Simulation summary

Calculations on fcc Cu symmetric tilt Σ5 (210)/[001] GB with Al solute (one solute atom per 0.86 nm²) with DFT (PBEsol) (remark: only its sign in r2SCAN was checked against measurements) yield a Rice-Wang change in cleavage work per impurity atom (negative when embrittling), impurity at its minimum-energy site on either cleaved surface of 0.07 eV.
With DFT (r2SCAN), we obtain for Cl-doped Σ3 (111)[1-10] symmetric tilt grain boundary in bcc Mo (one solute atom per 0.69 nm²) (remark: only its sign was checked against measurements) a solute-induced change in the work of separation per solute atom in the Rice-Wang model, solute staying where cleavage leaves it (negative = embrittling) of -3.97 eV and a change in the Griffith work of interfacial separation due to the solute (solute left at the site where cleavage finds it) of -0.92 J m-2.